- NbIrCuAl in P42/mmc: OFR2 enthalpy of formation -0.35 eV/atom
- SrBiFeSnO$_{6}$ in R3, rhombohedral, on the lattice of SrBiFeTiO6: TASK highest spin moment of any atom 4.238 μB
- Co$_{7}$Ir in P-6m2, hexagonal: BEEF-vdW (remark: doubtful: it includes the strain energy of another functional's geometry) enthalpy of formation 0.02 eV/atom
- kappa-phase Zr$_{9}$Mo$_{4}$Fe: PBE a-axis length 8.802 angstrom, unit-cell edge length c 8.404 angstrom
- TeSe$_{2}$ in C2, monoclinic: LDA (remark: doubtful: it relaxed to a cell whose proportions differ from the given one's by over 8%) K$_{0}$ 53 GPa
- Cs$_{3}$Na$_{6}$SbAs$_{2}$O$_{12}$ in I222, orthorhombic, +4.5% shear strain between [010] and [001]: r2SCAN average electron effective mass 0.53 mₑ
- HfWN2 in P-6, +1.6% biaxial strain in the (10-10) plane: MS1 density of states within about 0.4 eV of the Fermi energy 0.174 states/eV per atom
- Pb$_{4}$Cd$_{2}$O$_{4}$BrCl$_{3}$ in P1, triclinic, -0.75% biaxial strain in the (010) plane: rVV10 harmonic average of the effective mass of holes over crystal directions 1.197 mₑ, strain energy E$_{s}$ 0.690 meV atom⁻¹, mean in-plane stress σ$_{∥}$ (positive = tensile) -0.640 GPa